Calculations on Hf2Nb2CN3 (space group P4/mmm) with DFT-LDA yield a density of electronic states g(E) within roughly 0.2 eV on either side of the Fermi level of 0.406 states/eV per atom.

Calculations on MnFe2Al (space group Fm-3m) (with the lattice vectors of MnFe2Ga) with MS-B86bl yield a density of electronic states g(E) within roughly 0.2 eV on either side of the Fermi level of 0.223 states/eV per atom, a mean Fermi velocity ⟨vF⟩ of 1.323 10⁵ m/s, a spin polarization ratio near the Fermi energy of 94.09 % and a largest on-site spin moment of 2.487 μ_B.

Calculations on PtAu5 (space group C2/m) (at 12 GPa) with r²SCAN+SOC yield a density of electronic states g(E) within roughly 0.2 eV on either side of the Fermi level of 0.343 states/eV per atom.

With DFT (PBEsol), we obtain for Ti2MoPd (space group Fm-3m) a density of electronic states g(E) within roughly 0.2 eV on either side of the Fermi level of 0.455 states/eV per atom, a mean Fermi velocity ⟨vF⟩ of 3.859 10⁵ m/s, a Hill shear modulus of 81.64 GPa, an aggregate Young's modulus Y (VRH) of 214.1 GPa, an elastic constant C11 of 322.2 GPa and an elastic constant C12 of 122.8 GPa.

With r²SCAN+rVV10+SOC, we obtain for TaVSn2 (space group I4mm) a density of electronic states g(E) within roughly 0.2 eV on either side of the Fermi level of 0.781 states/eV per atom and a mean Fermi velocity ⟨vF⟩ of 3.105 10⁵ m/s.

With r2SCAN meta-GGA, we obtain for Hf5Ru3 (space group P4/mmm) a density of electronic states g(E) within roughly 0.2 eV on either side of the Fermi level of 0.641 states/eV per atom.

With HSE06 hybrid DFT, we obtain for La2Rh3Au (space group R-3m) (with the lattice vectors of La2Rh3Ni) a density of electronic states g(E) within roughly 0.2 eV on either side of the Fermi level of 0.494 states/eV per atom.

Calculations on Ca2RuIrGaSi (space group Pmm2) (under +2.25% shear between [010] and [100]) with r2SCAN meta-GGA yield a density of electronic states g(E) within roughly 0.2 eV on either side of the Fermi level of 0.270 states/eV per atom, a total energy per atom referenced to zero strain of 2.490 meV/atom and a shear stress τ of 1.723 GPa.

With DFT-LDA, we obtain for CoPt2Al4 (space group R-3m) (biaxial ε∥ = +2.4%, (0001) plane) a density of electronic states g(E) within roughly 0.2 eV on either side of the Fermi level of 0.206 states/eV per atom.

Calculations on beta-magnesium silver antimonide (space group P4/nmm) with WC yield a density of electronic states g(E) within roughly 0.2 eV on either side of the Fermi level of 0.139 states/eV per atom.

Calculations on RhCu3 (space group Pmm2) with DFT (PBEsol) yield a density of electronic states g(E) within roughly 0.2 eV on either side of the Fermi level of 0.739 states/eV per atom, a Hill shear modulus of 52.78 GPa, an aggregate Young's modulus Y (VRH) of 145.2 GPa, a Drude plasma energy ħω_p averaged over directions of 5.550 eV, a direction-averaged ρλ of 7.536 10⁻¹⁶ Ω m² and an isotropic Poisson ratio (VRH) of 0.375.

With r2SCAN meta-GGA, we obtain for CdCoNiPb (space group F-43m) a density of electronic states g(E) within roughly 0.2 eV on either side of the Fermi level of 0.385 states/eV per atom, a mean Fermi velocity ⟨vF⟩ of 5.962 10⁵ m/s, a spin polarization ratio near the Fermi energy of -22.15 % and a largest on-site spin moment of 1.641 μ_B.

Calculations on MgLu3N (space group Pm-3m) with r2SCAN meta-GGA yield a density of electronic states g(E) within roughly 0.2 eV on either side of the Fermi level of 0.895 states/eV per atom, a Hill shear modulus of 55.13 GPa, an aggregate Young's modulus Y (VRH) of 136.7 GPa, an elastic constant C11 of 139.2 GPa, an elastic constant C12 of 61.49 GPa and an elastic constant C44 of 69.67 GPa.

With vdW-DF2, we obtain for LaAuZn3 (space group I4mm) a density of electronic states g(E) within roughly 0.2 eV on either side of the Fermi level of 0.718 states/eV per atom.

Calculations on Pd3Si (space group Pm-3m) with PBEsol+SOC yield a density of electronic states g(E) within roughly 0.2 eV on either side of the Fermi level of 0.314 states/eV per atom and a mean Fermi velocity ⟨vF⟩ of 2.181 10⁵ m/s.

Calculations on Na2TiCrSe4 (space group P2/m) with r²SCAN+rVV10 (remark: doubtful: the cells may be in different spin or electronic states, so their differences needn't come from the stated change) yield a density of electronic states g(E) within roughly 0.2 eV on either side of the Fermi level of 0.290 states/eV per atom.

Calculations on TaTiMo2P4 (space group Pmm2) with r2SCAN meta-GGA yield a density of electronic states g(E) within roughly 0.2 eV on either side of the Fermi level of 0.333 states/eV per atom.

Calculations on anti-CdCl2-type diyttrium carbide with HSE06 hybrid DFT yield a density of electronic states g(E) within roughly 0.2 eV on either side of the Fermi level of 0.556 states/eV per atom and a mean Fermi velocity ⟨vF⟩ of 2.091 10⁵ m/s.

With vdW-DF2, we obtain for BaCdGa3 (space group I-4m2) a density of electronic states g(E) within roughly 0.2 eV on either side of the Fermi level of 0.431 states/eV per atom.

Calculations on Ga2NSb (space group Pmc21) (at 6 GPa) with HSE06 hybrid DFT yield a density of electronic states g(E) within roughly 0.2 eV on either side of the Fermi level of 0.122 states/eV per atom.

With DFT (PBEsol), we obtain for Ca2PdIn (space group P4/mmm) a density of electronic states g(E) within roughly 0.2 eV on either side of the Fermi level of 0.480 states/eV per atom, a Hill shear modulus of 20.99 GPa, an aggregate Young's modulus Y (VRH) of 54.96 GPa, an elastic constant C11 of 75.03 GPa, an elastic constant C12 of 30.46 GPa and an elastic constant C13 of 42.58 GPa.

Calculations on B19 NbPt with r2SCAN meta-GGA yield a density of electronic states g(E) within roughly 0.2 eV on either side of the Fermi level of 0.823 states/eV per atom, a mean Fermi velocity ⟨vF⟩ of 4.228 10⁵ m/s, a Drude plasma energy ħω_p averaged over directions of 5.793 eV and a direction-averaged ρλ of 8.596 10⁻¹⁶ Ω m².

With r2SCAN meta-GGA, we obtain for Co4Zn (space group I4/m) (at 12 GPa) a density of electronic states g(E) within roughly 0.2 eV on either side of the Fermi level of 0.682 states/eV per atom, a spin polarization ratio near the Fermi energy of -60.17 % and a largest on-site spin moment of 1.799 μ_B.

With r²SCAN+rVV10, we obtain for Cr3N2 (space group R-3m) (with the lattice vectors of Mo3N2) a density of electronic states g(E) within roughly 0.2 eV on either side of the Fermi level of 1.008 states/eV per atom.

Calculations on B2Al2N3As (space group Cmm2) with r2SCAN meta-GGA yield a density of electronic states g(E) within roughly 0.2 eV on either side of the Fermi level of 0.067 states/eV per atom.

Calculations on La2ZnCd (space group Pmm2) with DFT (PBEsol) yield a density of electronic states g(E) within roughly 0.2 eV on either side of the Fermi level of 0.897 states/eV per atom, a mean Fermi velocity ⟨vF⟩ of 3.055 10⁵ m/s, a Hill shear modulus of 21.04 GPa, an aggregate Young's modulus Y (VRH) of 52.83 GPa, a Drude plasma energy ħω_p averaged over directions of 3.953 eV and a direction-averaged ρλ of 14.76 10⁻¹⁶ Ω m².

With mBEEF, we obtain for Pb2GeSn (space group Pmm2) (at 3 GPa) a density of electronic states g(E) within roughly 0.2 eV on either side of the Fermi level of 0.206 states/eV per atom.

Calculations on CuTaAl6 (space group P4/mmm) with DFT (PBEsol) yield a density of electronic states g(E) within roughly 0.2 eV on either side of the Fermi level of 0.523 states/eV per atom.

With r²SCAN+SOC, we obtain for WCoPt (space group Imm2) a density of electronic states g(E) within roughly 0.2 eV on either side of the Fermi level of 0.739 states/eV per atom.

With AM05, we obtain for TiAl3-type Pd3In a density of electronic states g(E) within roughly 0.2 eV on either side of the Fermi level of 0.433 states/eV per atom and a mean Fermi velocity ⟨vF⟩ of 6.086 10⁵ m/s.

With DFT-LDA, we obtain for AlZn3 (space group R-3m) a density of electronic states g(E) within roughly 0.2 eV on either side of the Fermi level of 0.288 states/eV per atom and a mean Fermi velocity ⟨vF⟩ of 13.82 10⁵ m/s.

With r2SCAN meta-GGA, we obtain for LaIrP (space group I41md) a density of electronic states g(E) within roughly 0.2 eV on either side of the Fermi level of 0.574 states/eV per atom, a Drude plasma energy ħω_p averaged over directions of 3.190 eV, a ħω_p,ab of 3.333 eV, a Drude plasma frequency for light polarized along c of 2.884 eV, a direction-averaged ρλ of 19.64 10⁻¹⁶ Ω m² and a basal-plane ρλ of 17.74 10⁻¹⁶ Ω m².